compound; symmetry; case; functional; remark; result
Y₄Hf₃; I4/mmm; under biaxial strain of +1% in the (001) plane; DFT-PBEsol; doubtful: the average over energy may be far from the value at the Fermi level itself, and can even change the other way; DOS within ~0.2 eV of EF 1.561 states/eV per atom
ScAsS2; C2/c; -; DFT (r2SCAN); -; DOS within ~0.2 eV of EF 0.201 states/eV per atom
ordered Ge₀.₅Si₃.₅C; Imm2; using the SnSi₇C₂ cell parameters; GFN1-xTB (tight binding); doubtful: it relaxed to a cell whose proportions differ from the given one's by over 8%; DOS within ~0.2 eV of EF 0.289 states/eV per atom
Ir₄CoAl₅; P4/mmm; under biaxial strain of +2.4% in the (001) plane; MS2; -; "DOS within ~0.2 eV of EF 0.201 states/eV per atom; spin polarization near EF 19.74 %; maximum site-projected spin moment 0.830 Bohr magnetons"